Simulation summary

Formula; Symmetry; System; Theory; Remark; Result
TlCdSbBr6; #149; neutral Br vacancy defect (VBr), 27-atom cell; DFT (LDA); -; "total spin magnetic moment of the cell 0.999 Bohr magnetons; largest local magnetic moment (spin contribution) 0.326 Bohr magnetons"
ordered BiSeCl0.5I0.5; #156; Bi-site Ti (TiBi) (6-fold site), 1 in 8; r2SCAN+D3(BJ); -; "total spin magnetic moment of the cell 1 Bohr magnetons; largest local magnetic moment (spin contribution) 0.899 Bohr magnetons"
BaAl2Se2Te2; #66; Se-site P (PSe), 1 in 8; DFT-r2SCAN; -; "total spin magnetic moment of the cell 1 Bohr magnetons; largest local magnetic moment (spin contribution) 0.315 Bohr magnetons"
AgBC4N4; #215; Ag-site Te (TeAg), 1 in 4; MGGAC; -; "total spin magnetic moment of the cell 0.988 Bohr magnetons; largest local magnetic moment (spin contribution) 0.493 Bohr magnetons"
CdFe2O4; I41/amd; neutral Cd vacancy, 28-atom cell; MS1; doubtful; "total spin magnetic moment of the cell 0.159 Bohr magnetons; largest local magnetic moment (spin contribution) 3.974 Bohr magnetons"
ZnHfN2; #156; N-site Si (SiN) (6-fold site), 1 in 18; DFT (LDA); -; "total spin magnetic moment of the cell 1 Bohr magnetons; largest local magnetic moment (spin contribution) 0.363 Bohr magnetons"
ZrTiSnS6; #156; Ti-site Ga (GaTi), 1 in 4; HSE03; doubtful; "total spin magnetic moment of the cell 0.500 Bohr magnetons; largest local magnetic moment (spin contribution) 0.079 Bohr magnetons"
HgGa2Se3Te; #1; Hg-site Ag (AgHg), 1 in 5; r2SCAN+D3(BJ)-ATM; doubtful: the moment doesn't fit the electron count, so bands are partly filled on this k-mesh; "total spin magnetic moment of the cell 0.892 Bohr magnetons; largest local magnetic moment (spin contribution) 0.201 Bohr magnetons"
Li2AgInCl6; R3; neutral Li vacancy (site 1 of 2), 30-atom cell; DFT-PBEsol; -; "total spin magnetic moment of the cell 0.928 Bohr magnetons; largest local magnetic moment (spin contribution) 0.256 Bohr magnetons"
MgTiF6; #225; Mg-site Bi (BiMg), 1 in 4; DFT-r2SCAN; -; "total spin magnetic moment of the cell 1 Bohr magnetons; largest local magnetic moment (spin contribution) 0.269 Bohr magnetons"
TiTaFeCo; #216; neutral antisite Ta on the Fe sublattice (TaFe), 32-atom cell; OFR2; doubtful; total spin magnetic moment of the cell 12.36 Bohr magnetons
t-HfO2; -; Hf-site vanadium, 25% V; vdW-DF-cx; -; "total spin magnetic moment of the cell 1 Bohr magnetons; largest local magnetic moment (spin contribution) 0.912 Bohr magnetons"
CaWO4; #88; Ca-site Y (YCa), 25% Y; SCAN+rVV10; -; "total spin magnetic moment of the cell 1 Bohr magnetons; largest local magnetic moment (spin contribution) 0.352 Bohr magnetons"
Cu7IrAl8O16; C2/m; close pair; DFT-PBEsol; -; "total spin magnetic moment of the cell 2 Bohr magnetons; largest local magnetic moment (spin contribution) 0.568 Bohr magnetons"
Bi2CN17; #1; far pair; r2SCAN+D4; -; "total spin magnetic moment of the cell 2 Bohr magnetons; largest local magnetic moment (spin contribution) 0.244 Bohr magnetons"
rutile GeO2; P42/mnm; Ru substituting for Ge, 1 in 16; DFT-PBEsol; -; "total spin magnetic moment of the cell 2 Bohr magnetons; largest local magnetic moment (spin contribution) 1.144 Bohr magnetons"
GeSiN2O; #7; N-site C (CN) (site 1 of 4), 1 in 16; DFT-PBEsol; -; "total spin magnetic moment of the cell 1 Bohr magnetons; largest local magnetic moment (spin contribution) 0.438 Bohr magnetons"
hexagonal Rb2GeF6; #186; neutral interstitial Rb (Rb_{i}), 36-atom cell; DFT (LDA); doubtful; "total spin magnetic moment of the cell 0.000 Bohr magnetons; largest local magnetic moment (spin contribution) 0.000 Bohr magnetons"
SrPbHf2O6; #38; Pb-site In (InPb), 1 in 4; Hartree-Fock; -; "total spin magnetic moment of the cell 1 Bohr magnetons; largest local magnetic moment (spin contribution) 0.241 Bohr magnetons"
CsBe2I5; #5; neutral I vacancy defect (VI) (site 2 of 3), 32-atom cell; DFT-PBEsol; -; total spin magnetic moment of the cell 1 Bohr magnetons
Sr3MoO6; #148; Sr-site Sc (ScSr), 1 in 12; DFT-PBEsol; -; "total spin magnetic moment of the cell 1 Bohr magnetons; largest local magnetic moment (spin contribution) 0.194 Bohr magnetons"
In6Ga2TeSe7; -; neutral In vacancy (site 3 of 6) in a sheet, 32-atom cell; MS1; doubtful; "total spin magnetic moment of the cell 0.333 Bohr magnetons; largest local magnetic moment (spin contribution) 0.044 Bohr magnetons"
AmO2; #225; O-site N (NO), 1 in 16; DFT-HSE06; -; "total spin magnetic moment of the cell 39 Bohr magnetons; largest local magnetic moment (spin contribution) 4.820 Bohr magnetons"
ordered AlP0.5As0.5; #1; neutral H at an interstitial site (H_{i}), 32-atom cell; DFT-HSE06; doubtful; total spin magnetic moment of the cell 0.994 Bohr magnetons
Mg2CuAs2O8; P-1; neutral F interstitial, 26-atom cell; SCAN; -; "total spin magnetic moment of the cell 1 Bohr magnetons; largest local magnetic moment (spin contribution) 0.702 Bohr magnetons"
SrMoN3; #1; Mo-site vanadium (site 1 of 2), 1 in 6; TASK; -; "total spin magnetic moment of the cell 1 Bohr magnetons; largest local magnetic moment (spin contribution) 0.312 Bohr magnetons"
Li4MoO5; P-1; Br substituting for O (site 2 of 5), 1 in 20; r2SCAN+D3(BJ)-ATM; -; total spin magnetic moment of the cell 1 Bohr magnetons
Hg3ZrSe2Cl6; #14; Hg-site Ga (GaHg) (site 1 of 2), 1 in 6; DFT (LDA); doubtful: the moment doesn't fit the electron count, so bands are partly filled on this k-mesh; "total spin magnetic moment of the cell 0.818 Bohr magnetons; largest local magnetic moment (spin contribution) 0.153 Bohr magnetons"
GaAlBN3; #36; neutral interstitial N (N_{i}), 24-atom cell; EV93; -; "total spin magnetic moment of the cell 1 Bohr magnetons; largest local magnetic moment (spin contribution) 0.275 Bohr magnetons"
orthorhombic CaZrO3; -; Ca-site Ta (TaCa), 25% Ta; AM05; doubtful: the moment doesn't fit the electron count, so bands are partly filled on this k-mesh; "total spin magnetic moment of the cell 0.710 Bohr magnetons; largest local magnetic moment (spin contribution) 0.283 Bohr magnetons"
MgHfO3; R-3; neutral Hf vacancy, 40-atom cell; DFT-PBEsol; -; "total spin magnetic moment of the cell 4 Bohr magnetons; largest local magnetic moment (spin contribution) 0.593 Bohr magnetons"
GeSb2Te4; R3m; Ru substituting for Sb (site 2 of 2), 1 in 8; rVV10; doubtful; "total spin magnetic moment of the cell 0.285 Bohr magnetons; largest local magnetic moment (spin contribution) 0.102 Bohr magnetons"